Simulation summary

the reaction NH* → H* + N* on Ir(211) precovered with 9.1 NH per nm², 1.09 nm² cell by harmonic transition-state theory on optB88-vdW//rev-vdW-DF2 (remark: the same calculation in rev-vdW-DF2 missed its lab check on clean surfaces' barriers; the barrier may be too high, as the path starts above the reactants' lowest state; the layer rearranges into a higher form than its reference, and a lower one may exist) → log10 of the forward rate constant in s⁻¹ (200 °C) 2.5, log10 of the forward rate constant in s⁻¹ (300 °C) 4.4, log10 of the forward rate constant in s⁻¹ (400 °C) 5.8
reaction MoO2(acac)2* → MoO2(acac)* + acac* on Mo(321) precovered with 5.4 CO per nm², 1.67 nm² cell, acac: acetylacetonate by harmonic transition-state theory on RPBE//rev-vdW-DF2 (remark: the surface itself rearranges; the layer rearranges into a higher form than its reference, and a lower one may exist; DFT didn't follow the whole path; may be too fast, as any rise to the separated fragments isn't counted) → log10 of the forward rate constant in s⁻¹ (200 °C) 3.5, log10 of the forward rate constant in s⁻¹ (300 °C) 5.2, log10 of the forward rate constant in s⁻¹ (400 °C) 6.4, log10 of the reaction probability per collision from the gas (300 °C, if the layer doesn't block it) -6.7
reaction Rh(EtCp)* → Rh* + (EtCp)* on Rh(100) by harmonic transition-state theory on optB88-vdW//rev-vdW-DF2 (remark: the same calculation in rev-vdW-DF2 missed its lab check on barriers; DFT didn't follow the whole path) → log10 of the forward rate constant in s⁻¹ (200 °C) 1.8, log10 of the forward rate constant in s⁻¹ (300 °C) 3.6, log10 of the forward rate constant in s⁻¹ (400 °C) 4.9, log10 of the backward rate constant in s⁻¹ (300 °C, per site at unit coverages) 1.3
*SiI3OCH3 decomposition to *CH3O + *SiI3 over the Si-terminated (021) facet of ZrSi2 (lattice constants c < a < b) by harmonic transition-state theory on r²SCAN+rVV10//rev-vdW-DF2 (remark: the same calculation in rev-vdW-DF2 missed its lab check on barriers; the path may rise further; only an estimate, as no saddle converged; further bonds break past the saddle) → log10 of the forward rate constant in s⁻¹ (200 °C) 9.9, log10 of the forward rate constant in s⁻¹ (300 °C) 10.2, log10 of the forward rate constant in s⁻¹ (400 °C) 10.5, log10 of the backward rate constant in s⁻¹ (300 °C, per site at unit coverages) -3.5, log10 of the reaction probability per collision from the gas (300 °C) -1.1
amidinate ligand loss from Al(N(CH3)2)2(Me-amd)* to give Al(N(CH3)2)2* and Me-amd* on Al/Ru-terminated RuAl(110), Me-amd: N,N'-dimethylacetamidinate by harmonic transition-state theory on RPBE//rev-vdW-DF2 (remark: the reactant is unbound in this method, so this means little) → log10 of the forward rate constant in s⁻¹ (200 °C) 12.9, log10 of the forward rate constant in s⁻¹ (300 °C) 13.0, log10 of the forward rate constant in s⁻¹ (400 °C) 13.1
the reaction Ru(CH2CHCHCH2)(PhEt)* → Ru(CH2CHCHCH2)* + PhEt* on Ru(0001) precovered with 1.3 PhEt per nm², 1.59 nm² cell, PhEt: ethylbenzene by harmonic transition-state theory on rev-vdW-DF2 (remark: this method missed its lab check on clean surfaces' barriers; an adsorbate's ring lies on the surface, and has nearly left its metal; an earlier saddle may be higher; may be too fast, as any rise to the separated fragments isn't counted) → log10 of the forward rate constant in s⁻¹ (200 °C) 11.8, log10 of the forward rate constant in s⁻¹ (300 °C) 12.0, log10 of the forward rate constant in s⁻¹ (400 °C) 12.1
reaction SiH3Cl* → SiH3* + Cl* on Si-terminated PtSi(011) (axes b < a < c) precovered with 6.3 Cl per nm², slab area 1.58 × 10⁻¹⁴ cm² per cell by harmonic transition-state theory on RPBE//rev-vdW-DF2 (remark: the surface itself rearranges; the reactant is unbound in this method, so this means little) → log10 of the forward rate constant in s⁻¹ (200 °C) -18.1, log10 of the forward rate constant in s⁻¹ (300 °C) -12.9, log10 of the forward rate constant in s⁻¹ (400 °C) -9.3
reaction Ni(CH2CHCH2)(Cp)* → Ni(CH2CHCH)(Cp)* + H* on Al/Ni-terminated NiAl(110) precovered with 10.7 H per nm², slab area 0.94 × 10⁻¹⁴ cm² per cell by harmonic transition-state theory on RPBE//rev-vdW-DF2 (remark: the barrier may be too high, as the path starts above the reactants' lowest state; may be too fast, as any rise to the separated fragments isn't counted; the reactant is unbound in this method, so this means little) → log10 of the forward rate constant in s⁻¹ (200 °C) -7.5, log10 of the forward rate constant in s⁻¹ (300 °C) -4.2, log10 of the forward rate constant in s⁻¹ (400 °C) -1.9